SSeSn2, two-dimensional (2D) nanosheet, uniaxial strain ε_yy = +3.2%, y in-plane and ⊥ shortest lattice vector by HSE06@PBE -> electron affinity 3.25 eV
AsB5Sb4 in R3m, no. 160 by PET-OMAD-S (machine-learned potential) -> formation energy 0.32 eV/atom
SSe2Sn3 in Immm, no. 71 by PET-MAD-S 1.6 (machine-learned potential) -> volume 26.5 Å³/atom
Pt2TaTe6 in C2/m, no. 12 by r2SCAN+D3(BJ) -> mean distance from the Te site to its 3 nearest neighbours 2.734 Å
GeSi3O8 in P2/m, -2.4% uniaxial strain along [100] by rigid-ion Morse (force field) -> energy relative to the unstrained cell 5.752 meV/atom, uniaxial stress, positive in tension -9.107 GPa
sodium arsenide (Na3As) in Fm-3m, no. 225, uniaxial strain ∥ [110]: -1.5% by PBE+D3 (remark: without LO-TO splitting) -> highest zone-center phonon 186 cm-1
Sr2ZrTiO6 in I4/m, +3% biaxial strain in the (110) plane by rigid-ion Morse (force field) -> energy relative to the unstrained cell 20.70 meV/atom, mean in-plane stress, positive in tension 7.926 GPa
Ge2NbSi2Ti in C2, no. 5, applied [010]–[100] shear of +2.25% by DFT-PBEsol -> computed band gap 0.00 eV
CuLiMn2O4 in P-1, no. 2, under biaxial strain of -2.4% in the (001) plane by DFT-PBE -> lattice constant a 3.157 Å, lattice constant b 5.108 Å, lattice constant c 5.832 Å, density 4.410 g/cm³, mean distance to the nearest neighbour 1.846 Å, shortest distance from Cu to its first shell of neighbours 1.822 Å
GaInNSb in R3m, no. 160, uniaxial strain ∥ [0001]: -2.4% by PBEsol+D3(BJ) -> computed band gap 0.00 eV
GeSi in P63/mmc, no. 194 by DFT-r2SCAN -> bulk modulus 81 GPa
HfSeTe, two-dimensional (2D) nanosheet by DFT-PBE -> work function 4.72 eV